crystal & system & theory & remark & energy of the heaped or upright form less the flat-lying form [eV] \\
\hline
Ru 3-atom cluster on α-cristobalite SiO$_2$(101) with 4.9 Cl per square nanometre & before reaction with the surface & GGA-PBEsol & the same calculation in r2SCAN+rVV10 missed its lab check; rests on an intact structure that is metastable against reacting with the surface & 0.00 \\
1T-SnS$_2$-monolayer-supported Sn4 cluster & before reaction with the surface & HSE06+D3(BJ)//r²SCAN+rVV10 & the same calculation in r2SCAN+rVV10 missed its lab check; the program warned about an electronic state & 0.59 \\
a 5-atom Sn cluster on Si(111), with one CH3 on each top Si atom & unreacted with the surface & r²SCAN+rVV10 & this method missed its lab check; may include a change of the surface itself; the flat form isn't level & -0.87 \\